First-principles data

[DD-RSH-CAM] ordered Ga₀.₂₅Al₀.₇₅P (space group No. 215), silicon interstitial defect, chemically ordered alloy: distance from the Si atom to its nearest neighbour, P (charge +1) = 2.25 Å, distance from the Si atom to its nearest neighbour, Ga (charge 0) = 2.27 Å, distance from the Si atom to its nearest neighbour, P (charge -1) = 2.28 Å, distance from the Si atom to its nearest neighbour, P (charge -2) = 2.26 Å